Computed values

chain-breaking step C6* → CCCC* + C2* on the Ni/Si-terminated NiSi(111) slab, chain-C6: a chain of bare carbon atoms; r²SCAN+rVV10//rev-vdW-DF2 (remark: not checked against measurements; the surface itself rearranges); reaction energy with each species adsorbed separately: -0.35 eV